Task: estimate the r²SCAN+rVV10 result for the reaction O-[C4H12NSi]* + MoO2Br2 → O-MoOBr2(O[C4H12NSi])* at a full inhibitor layer of bis(dimethylamino)dimethylsilane (bound by SiMe2(NMe2)2 + H* → SiC4H12N* + C2H7N; 2.1 per nm²) on a-SiO2 with a surface OH coverage of 4.1 per nm² (1.45 nm² cell) (remark: not checked against measurements; one patch of a glass that a learned potential made; the slab has a lower form).
Answer: ΔE‡ relative to the separated reactants 0.77 eV, activation barrier from the adsorbed state 1.62 eV and E(adsorbed products) − E(separated reactants) -0.31 eV

Q: What does optB88-vdW//r²SCAN+rVV10 give for the reaction Hf(NEtMe)4 → C12H31HfN4* + H* (by C-H scission; Hf(NEtMe)4 = tetrakis(ethylmethylamido)hafnium) at a full inhibitor layer of acetylacetone (enol) (bound by Hacac → C5H7O2* + ½ H2; 2.5 per nm²), less one molecule per cell, on bare (0001) face of ruthenium (1.57 nm² cell) (remark: not checked against measurements)?
A: The ΔE‡ relative to the separated reactants is -0.62 eV, the activation barrier from the adsorbed state is 0.84 eV and the shift of the transition-state energy by the inhibitor, inhibited less uninhibited surface, each at its best site is 2.01 eV.

Task: estimate the optB88-vdW//r²SCAN+rVV10 result for the reaction O-H* + MoO2Cl2 → O-MoO2Cl* + HCl at a full inhibitor layer of isopropanol (bound by iPrOH + OH* → C3H7O* + H2O; 3.6 per nm²), less one molecule per cell, on a-Al2O3 with a surface OH coverage of 7.2 per nm² (1.11 nm² cell) (remark: not checked against measurements; one patch of a glass that a learned potential made; the slab has a lower form).
Answer: ΔE‡ relative to the separated reactants -0.19 eV, activation barrier from the adsorbed state 1.06 eV, E(adsorbed products) − E(separated reactants) -0.58 eV and net reaction energy with reactants and products at infinite separation -0.34 eV

Task: estimate the optB88-vdW//r²SCAN+rVV10 result for the reaction HfCp(NMe2)3 → C11H22HfN3* + H* (by C-H scission; HfCp(NMe2)3 = (cyclopentadienyl)tris(dimethylamido)hafnium) at a full inhibitor layer of butylphosphonic acid (bound by BuPO3H2 → PC4H10O3* + ½ H2; 5.4 per nm²), less one molecule per cell, on bare (110) face of tungsten (1.48 nm² cell) (remark: not checked against measurements; from a constrained structure, not a true saddle; the reference layer relaxed to a lower form).
Answer: ΔE‡ relative to the separated reactants 5.41 eV, activation barrier from the adsorbed state 6.20 eV and shift of the transition-state energy by the inhibitor, inhibited less uninhibited surface, each at its best site 7.93 eV